First-principles data

Formula  Symmetry  Case  Method  Remark  Result
magnesium chromium fluoride (MgCrF$_5$)  C2/c, #15  parallel spins  PBEsol  -  unit cell dimension a 8.363 Å; unit-cell edge length b 6.105 Å; lattice constant c 7.224 Å; volumetric mass density 3.421 g/cm^3; ⟨d$_{NN}$⟩ 1.895 Å
Hf3PtSe8  P-3m1  -  rev-vdW-DF2  -  atomic volume 24 A^3/atom
calcium copper oxide (CaCu$_2$O$_3$)  Cmmm, #65  -  r²SCAN  -  atomic volume 12 A^3/atom
HfMn2Ni9  P4/mmm  -  PET-OMat-S (machine-learned potential)  -  bulk elastic modulus 173 GPa
SnSi3O6  R3  -  r2SCAN+rVV10  doubtful: two programs disagree under rev-vdW-DF2  lattice constant c 18.87 Å
calcium silver zinc silicide (CaAgZnSi$_2$)  I$\bar{4}$m2, #119  -  LDA  -  atomic volume 17 A^3/atom
ordered Cd$_{0.6}$Hg$_{0.4}$Se$_{0.4}$Te$_{0.6}$  Cm, #8  -  MACE-MPA-0 (machine-learned potential)  without LO-TO splitting  highest-frequency Γ mode without LO–TO splitting 173 cm-1
strontium lutetium indium telluride (Sr$_2$LuInTe$_4$)  P2/m, #10  under 2 GPa pressure  HSE12s  doubtful: the gap is so narrow that the bands may be crossed or inverted  computed min. direct gap 0.733 eV
C$_4$H$_{11}$NO$_2$Te  Pmn2$_1$, #31  under 1.5 GPa pressure  M11  -  computed electronic band gap 8.9 eV
Rh5Fe  P4/mmm  at 10 GPa  PBEsol  not the ground state  volume change -3.440 %
yttrium nickel germanide (YNiGe$_2$)  Cmcm, #63  -  PBEsol  -  ΔH$_f$ -0.8 eV atom⁻¹
intermetallic La$_2$Ni$_2$Au  Cmmm, #65  -2.4% (001) biaxial strain, out-of-plane dimension fixed  r²SCAN  -  ⟨d$_{NN}$⟩ 2.656 Å; shortest Au nearest-neighbour distance 2.682 Å; longest Au–neighbour distance in the first coordination sphere 2.682 Å
barium tin telluride (Ba$_2$SnTe$_3$)  C2/c, #15  (001) in-plane biaxial strain of +1.5%  HSE06  -  unit cell dimension a 15.54 Å; unit-cell edge length b 7.058 Å; lattice constant c 9.570 Å; volumetric mass density 5.176 g/cm^3; ⟨d$_{NN}$⟩ 3.242 Å; shortest Ba nearest-neighbour distance 3.463 Å
intermetallic NbMnRuGa  F$\bar{4}$3m, #216  -4.5% (001) biaxial strain, out-of-plane dimension fixed  PBEsol  -  electronic DOS in a window of about ±0.2 eV centered on the Fermi energy 0.854 states/eV per atom; average electron speed at the Fermi level 2.428 10⁵ m/s; spin polarisation in the vicinity of the Fermi level -65.27 %; max. atomic spin moment m$_s$ 0.772 μ_B; magnetocrystalline anisotropy K per atom (K > 0 for an easy axis) -0.003 meV/atom; magnetocrystalline anisotropy energy density (positive for an easy axis) -0.041 MJ/m³
SbScO$_3$  R3m, #160  -  MACE-MPA-0 (machine-learned potential)  without LO-TO splitting  highest-frequency Γ mode without LO–TO splitting 614 cm-1
CClN  P4/nmm, #129  -  r2SCAN+rVV10  doubtful  harmonic average of the effective mass of holes over crystal directions 4.119 m_e
In$_2$B$_2$Al$_3$Sb$_7$  R3m, #160  -  r²SCAN  -  volumetric mass density 5.035 g/cm^3; ⟨d$_{NN}$⟩ 2.543 Å; unit cell dimension a 4.270 Å; lattice constant c 74.23 Å; average distance from the Sb site to its first coordination shell 2.617 Å
ordered GaTe$_{0.5}$Se$_{0.5}$  Ima2, #46  (001) in-plane biaxial strain of -1.5%  MACE-MPA-0 (machine-learned potential)  -  atomic volume 27 A^3/atom
TiCrIrZn  F-43m  -3% uniaxial strain along [001]  WC  -  m$_L$ (most magnetic element) 0.039 μ_B
Mg2CuInSe4  I-4  at 6 GPa  TASK  -  computed electronic band gap 2.2 eV
yttrium palladium germanide (Y$_2$PdGe)  P2$_1$/m, #11  -  MACE-MPA-0 (machine-learned potential)  -  lowest optical-branch frequency at the BZ center (negative for an imaginary mode) 66.08 cm-1
intermetallic MoPd$_4$  I4/m, #87  -  r²SCAN  -  atomic volume 15 A^3/atom
silver germanide (Ag$_8$Ge)  I4/mmm, #139  -  HSE06  -  electronic DOS in a window of about ±0.2 eV centered on the Fermi energy 0.204 states/eV per atom
Li$_4$Sn$_2$S$_5$O  Cm, #8  -  HSE06  -  average Sn-site bond length (4 nearest neighbors) 2.314 Å
L12 TiPd3  Pm-3m  -  HSE12s  -  computed electronic band gap 0.0 eV
ordered KBr$_{0.5}$I$_{0.5}$  P4/mmm, #123  -  PET-OMat-S (machine-learned potential)  without LO-TO splitting  highest-frequency Γ mode without LO–TO splitting 120 cm-1
NaMg$_2$AlSeS$_3$  Cm, #8  (010) in-plane biaxial strain of -1%  PBEsol  -  strain energy 0.654 meV/atom; ⟨σ$_∥$⟩ (tension positive) -0.389 GPa
intermetallic Ag$_4$Au$_5$Zn  P2/m, #10  -  r²SCAN  -  electronic DOS in a window of about ±0.2 eV centered on the Fermi energy 0.263 states/eV per atom; Hill shear modulus 22.66 GPa; E$_{Hill}$ 64.11 GPa; VRH Poisson's ratio 0.415; longitudinal sound velocity v$_l$ (polycrystalline) 3.285 km/s; isotropic aggregate V$_S$ 1.254 km/s
Ca$_2$Cu$_2$ZnO$_2$S$_2$  I4/mmm, #139  -  PBEsol  -  elastic stiffness coefficient c$_{13}$ 52.48 GPa; elastic stiffness coefficient c$_{33}$ 121.0 GPa; elastic stiffness coefficient c$_{44}$ 35.83 GPa; VRH Poisson's ratio 0.294; longitudinal sound velocity v$_l$ (polycrystalline) 5.744 km/s; isotropic aggregate V$_S$ 3.104 km/s
V$_3$S$_2$Te$_4$  P3m1, #156  -  r2SCAN+rVV10  doubtful  atomic volume 24 A^3/atom
ordered Al$_{0.4}$Ga$_{0.6}$As  Imm2, #44  -  SG4  -  atomic volume 23 A^3/atom
C$_{24}$H$_{20}$Si  P$\bar{4}$2$_1$c, #114  (110) in-plane biaxial strain of +1%  HSE06+D3  -  computed min. direct gap 5.193 eV; strain energy 0.027 meV/atom; ⟨σ$_∥$⟩ (tension positive) 0.163 GPa